According to GGA-PBEsol, IrCo₄Ni₂ in #160 (remark: without LO-TO splitting) has a highest optical phonon frequency at Γ of 295 cm^-1.

According to TASK, C substituting for O (site 1 of 4) in LaTaO4 in Cmc21 (6.25% C) has a calculated maximum gap around the Fermi energy of 1.744 eV and a calculated occupied-unoccupied gap of 1.744 eV.